DFT results

According to RPBE, Pd diffusion along the Σ11 (113)[1-10] symmetric tilt grain boundary in fcc Ir (remark: the same calculation in r2SCAN missed its lab check) has a migration barrier of the Pd_Ir–V_Ir complex in the [1-10] direction of 1.35 eV and a migration barrier of the Pd_Ir–V_Ir complex in the [33-2] direction of 2.32 eV.